First-principles data

DFT (PBEsol) gives a neutral Ni vacancy (site 2 of 3) in Ca2Ni4ZnP3 (P-4m2) (30-atom cell) a density of states within about 0.4 eV of the Fermi level of 0.510 states/eV per atom.